Simulation summary

Formula & Symmetry & Case & Theory & Remark & Result & observed \\
\hline
Mo(110) slab with a p(2×1) array of O adatoms in threefold-coordinated hollows (½ monolayer) & - & O atom (in C12H27HfO3; bonded to C and Hf; one of 3 alike) of reacted Hf(OtBu)4 (split into C12H27HfO3 (on O) and C4H9O (on Mo)), coverage = 0.55/nm2 & RPBE ΔSCF on r2SCAN+rVV10 geometries & not checked against measurements; other products may be lower & core-level O 1s binding-energy shift (relative to O bonded to C and Hf in gaseous Hf(OtBu)4, after adding the adsorbate-free surface's work function) -0.33 eV & - \\
O_i point defect near the interface of a-Al$_{2}$O$_{3}$ on a-InGaZnO$_{4}$ & - & 5.0 Å from interface 2 in a-Al$_{2}$O$_{3}$, bonded to 1 O for q = +2 and to 3 Al for q = -2 & HSE06 & one site in one model; the glass itself may hold the carrier; not converged with the cell's size; its depth differs with its charge; this method missed its lab check; includes rebonding & 1D configuration coordinate offset ΔQ, charge states +2/0 22.0 amu^½ Å & - \\
bare β-Ga2O3(010) & - & surface O atom (bonded to 3 Ga; level with the adsorbate-free surface's top heavy atom) beside reacted Si2Cl6 (split into Cl4Si2 (on O) and 2 × Cl (on Ga)), coverage 0.73 per nm² & r2SCAN+rVV10 & the surface is metastable, as it has a lower form; other products may be lower & O-Ga bond length (min) 1.83 angstrom; longest O–Ga bond length 2.08 angstrom & - \\
amorphous phase of In-Ga-Zn-O with 2:1:2 cation stoichiometry & - & metal with a share of the trapped electrons at an O vacancy (charge 0) & LAK on r2SCAN geometries & such values missed their lab check; a learned potential made the glass; some sites may ionize in a larger cell; some sites include a lasting rearrangement of the glass & ⁷¹Ga QCC magnitude (C_Q), max. of 16 sites where the metal is Ga 34.6 MHz; 1σ spread in the absolute ⁷¹Ga quadrupole coupling constant C_Q across 16 sites where the atom is Ga 6.1 MHz; average absolute C_Q of ⁷¹Ga, 13 sites with 3 O neighbours 19.0 MHz & - \\
vitreous LaAlO$_{3}$ & - & reaction La-O + H2 → La-H + H-O of one molecule with one La-O bond, one 2.79 Å bond, chosen for its low-lying saddle point, between the attacked La (bonded to 6 O) and the leaving O (bonded to 4 La, at 87°, 127° and 130° to the bond) & rev-vdW-DF2 on r2SCAN+rVV10 geometries & the same calculation in r2SCAN+rVV10 missed its lab check on reaction energies; a learned potential made the glass; other bonds change too; the search is unsure in glasses with a metal; the attacked bond doesn't fully break & product-state energy with the free molecule plus empty glass as the zero of energy (negative = more stable) 0.13 eV & - \\
α-cristobalite SiO2(101) with 4.9 single silanols per nm² & - & band of the antisymmetric C-H stretch of CH3 bonded to N (the higher in wavenumber of 2 such; one mode per cell) at the reacting site after the step O-HfCl3* + MeNH2 → O-HfCl2(NHMe)* + HCl (earlier: HfCl4 binds at O-H and loses Cl as HCl), 1.6 nm² cell & PBEsol & not checked against measurements; another conformer than in r2SCAN+rVV10; the product may have lower forms; rough, from few k-points & total in-plane IR intensity per cell (both components added) 0.8 km/mol & - \\
cadmium telluride & - & Li on the Cd site (Li$_{\mathrm{Cd}}$) & r2SCAN+rVV10 with HSE06 band edges + a hydrogenic model with r2SCAN's band mass & spin-orbit coupling matters here, and is left out; this method missed its lab check & (0/1-) defect level above the top of the valence band 0.07 eV; (0/1-) defect level below the bottom of the conduction band 1.50 eV & CdTe (F-43m): defect level above the valence band = 57.8 meV (for Li, acceptor), defect level above the valence band = 58 meV (for Li, acceptor, Cd site, photoluminescence) \\
amorphous Ga-Zn oxide (Ga:Zn = 5:1) & - & O atom (neighbours Ga at 1.81 Å (which has 4 O), Ga at 1.89 Å (5 O), Ga at 1.96 Å (5 O); 2.74 Å from the defect) at an O vacancy holding one H (charge +1; as H on metal; the missing O was bonded to 3 Ga; nearest metals Ga at 1.9 Å, Ga at 2.0 Å, Ga at 2.1 Å, Ga at 3.0 Å and Ga at 3.5 Å) & LAK ΔSCF on r2SCAN geometries & not checked against measurements; a learned potential made the glass; without the cell's charged background, about 0.2 eV higher per unit of positive charge & O 1s BE shift vs. mean O BE of the defect-free film -0.28 eV & - \\
the aqueous cleavage of the Sn-O bond of Sn(CH3)2(OH)-OSn(OH)2CH3 (a cluster model of a tin-oxo resist) by OH⁻ & - & 3 further explicit waters, etchant at 1 mol/L, hydrolysis & LC-ωPBE-D3(BJ)/SMD//B3LYP-D4 & this method missed its lab check; includes the metal's uptake of water; the metal may hold too few waters; forms with a further bridge, which can be much lower, were left out & ΔG$_{RC}$ relative to isolated reactants (T = 25 °C) -23.0 kJ mol⁻¹; Gibbs energy ΔG of the post-reactive complex relative to the reactants at infinite separation (25 °C) -16.6 kJ mol⁻¹ & - \\
1T-hafnium disulfide & P-3m1 & Br on the S site (Br$_{\mathrm{S}}$) & r2SCAN+rVV10 with HSE06 band edges + a hydrogenic model with r2SCAN's band mass & this method missed its lab check & (1+/0) defect level above the top of the valence band 1.83 eV; (1+/0) defect level below the bottom of the conduction band 0.02 eV & - \\
single Ag atom adsorbed on Rh(111) & - & - & transition-state theory on PBEsol & the same calculation in r2SCAN+rVV10 missed its lab check on barriers & per-path rate constant for hopping in the lowest-barrier direction at 25 °C 3.6e+10 s⁻¹ & - \\
AlH(CH$_{3}$)$_{2}$Cl* dissociating to Al(CH$_{3}$)$_{2}$Cl* + H* on Al/Cu-terminated θ-CuAl$_{2}$(101) & - & - & RPBE//rev-vdW-DF2 & a bond is so stretched that an adsorbate may be little more than its pieces; no saddle was found on the path & E$_{a}$ along the proposed path (from the adsorbed reactant) 0.33 eV & - \\
zinc-blende SiGe & F-43m & W on the Si site (W$_{\mathrm{Si}}$), an ordered alloy, charge 0, spin 1, about Td symmetry, nucleus: Si with 4 Ge at 2.40 Å, 3.95 Å from the atom with the most spin, mean of 12 alike & HSE06 & the isotropic part lacks core polarization & isotropic ²⁹Si hyperfine parameter A$_{iso}$ -17.0 MHz; silicon-29 dipolar hyperfine coupling constant (A∥ − A$_{iso}$)/2 -0.95 MHz & - \\
tungsten mononitride & Pm-3m & V_N–Ar complex & r2SCAN+rVV10 on rescaled r2SCAN geometries & not checked against measurements; the lowest interstitial has a host atom off its site, which may take a high barrier to reach; in the undisturbed crystal it would dissolve less, bind to vacancies much more strongly and perhaps move faster; the small cell strains the interstitial, raising its energy & log10 of the vacancy concentration per host atom required to trap 50% of the Ar at 100 °C -48.2; log10 of the vacancy concentration per host atom required to trap 50% of the Ar at 400 °C -26.4; log10 of the vacancy concentration per host atom required to trap 50% of the Ar at 800 °C -16.3 & - \\
titanium nitride & Fm-3m & V_N–P complex, P coordinated by 6 Ti, vacancy formation energy included, P from PH$_{3}$ releasing H$_{2}$, removed N referenced to elemental N & r2SCAN+rVV10 on rescaled r2SCAN geometries & not checked against measurements & energy of solution ΔE$_{sol}$ (ZPE not included) 4.50 eV; heat of solution with the ZPE correction calculated in r2SCAN 4.35 eV & - \\
HZO & Pc & Si–Sc defect pair (Si$_{\mathrm{Hf}}$–Sc$_{\mathrm{Hf}}$), polar orthorhombic phase, Hf and Zr in alternate (001) planes, charge 0, spin 1/2, about C1 symmetry, nucleus: O with 1 Si at 1.88 Å, 1 Hf at 2.10 Å and 1 Zr at 2.24 Å, 2.21 Å from the atom with the most spin & HSE06 & a lower, rearranged state exists & ¹⁷O A$_{iso}$ -54.2 MHz; axial component of the ¹⁷O hyperfine tensor, (A∥ − A$_{iso}$)/2 -41.5 MHz; C$_{Q}$(¹⁷O) -3.15 MHz; EFG asymmetry parameter η 0.56; integrated spin magnetization in the atom's Voronoi volume 0.244 electrons; atomic s spin population ρ$_{s}$ (PAW sphere) 0.008 electrons & - \\
reaction Ni(iPr-amd)2(g) + 1/2 [Al(N(CH3)2)3]2(g) → NiAl(s) + 2 CH3CH(CH3)NC(CH3)NC(CH3)CH3(g) + 3/2 HN(CH3)2(g) + 3/2 CH3NCH2(g) + H2(g) & - & iPr-amd: N,N'-diisopropylacetamidinate & ωB97M(2) with measured sublimation enthalpies and rev-vdW-DF2's formation energy of the solid & the same calculation in ωB97M-V missed its lab check & ΔH_298K for the reaction 3.22 eV & - \\
2-atom Mg cluster on bare C54 TiSi$_{2}$, (001) face & - & most stable horizontal arrangement & r2SCAN+rVV10 & the thin slab distorts; the surface is metastable, as it has a lower form & smallest Mg-Mg separation within the cluster 3.11 angstrom; shortest distance to a surface Si atom 2.62 angstrom; net Hirshfeld spin moment of the cluster 0.0 μ_B; metal–support adhesion energy of the whole cluster, with the free cluster held in its adsorbed shape (positive if bound) 2.84 eV & - \\
m-hafnium oxide & - & Ta–C defect pair (Ta$_{\mathrm{Hf}}$–C$_{\mathrm{O}}$), net charge +3, at the O lattice position having 3 Hf atoms 2.04 to 2.14 Å away & r2SCAN & such values missed their lab check, which had only other elements & initial-state shift in Hf 4f core-electron binding energy (ΔCEBE) from its perfect-crystal value, for a single atom 3.1 Å from the defect center 0.93 eV; initial-state shift in Hf 4f core-electron binding energy (ΔCEBE) from its perfect-crystal value, for a single atom 3.2 Å from the defect center 0.79 eV; initial-state shift in Hf 4f core-electron binding energy (ΔCEBE) from its perfect-crystal value, for a single atom 3.3 Å from the defect center 0.39 eV; initial-state shift in Hf 4f core-electron binding energy (ΔCEBE) from its perfect-crystal value, for a single atom 4.2 Å from the defect center 0.58 eV & - \\
aluminum nitride & - & vacancy–Zr defect pair (V$_{\mathrm{N}}$–Zr$_{\mathrm{Al}}$), charge -1, spin 1/2, about Cs symmetry, nucleus: N with 4 Al at 1.85 to 1.94 Å, 3.71 Å from the atom with the most spin, mean of 2 alike & HSE06 & - & net p-electron spin within the atom's projector augmented-wave sphere 0.005 electrons & - \\
antimony telluride & - & struck Sb lattice atom, tetradymite, 6 Te neighbours, 140 atoms, 0 K, r2SCAN+rVV10 lattice, kick direction [-0.38 -0.62 1 0.15], 31° off the nearest bond, impact parameter 1.5 Å at the Te atom 2.6 Å downstream, one simulation after a 7.57 eV kick & r2SCAN molecular dynamics & an atom ends near the limit at which its site counts as vacant & number of antimony vacancies remaining 1; number of tellurium vacancies remaining 0.00 & - \\
uncovered (0001) face of ruthenium & - & N atom (bonded to 2 C and Zr, and to Ru of the surface; one of 2 alike) of intact adsorbed ZrCp(NMe2)3, coverage = 0.99/nm2 & RPBE ΔSCF on r2SCAN+rVV10 geometries & not checked against measurements; partly dissociated, with a bond stretched by over 18% & core-level N 1s binding-energy shift (relative to N bonded to 2 C and Zr in gaseous ZrCp(NMe2)3, a mean over 3 such atoms, after adding the adsorbate-free surface's work function) 0.75 eV & - \\
O dangling bond (backed by one Si) with added H near the interface of SiO2 on 3C-SiC(001) & - & 3.6 Å into the a-SiO$_{2}$ from interface 1 & HSE06 & one site in one model & net spin magnetic moment in charge state 0 0.00 μ_B & - \\
gallium antimonide & F-43m & [100] compression with full transverse and shear relaxation & RPBE & - & true compressive stress at 0.8% compression 0.44 GPa; true compressive stress at 2% compression 1.03 GPa; true compressive stress at 4% compression 1.99 GPa; true compressive stress at 6% compression 2.86 GPa; true compressive stress at 8% compression 3.63 GPa; true compressive stress at 10% compression 4.28 GPa & - \\